Simulation summary

We ran PBEsol on MgPt2Ga (I4/mmm) and found that its room-temperature resistivity is 5.4 uOhm cm.
We ran r²SCAN50 on Sn2SrSbAs (No. 12) and found that its excess enthalpy over a mechanical mixture of R-3m SrSn2Sb2 and R-3m SrSn2As2 is 20.67 meV/atom.